First-principles data

[LDA] RbCO₃ in R3̄c, at the lattice parameters of CsCO₃ (remark: doubtful: the average over energy may be far from the value at the Fermi level itself, and can even change the other way): electronic DOS in a window of about ±0.2 eV centered on the Fermi energy = 1.114 states/eV per atom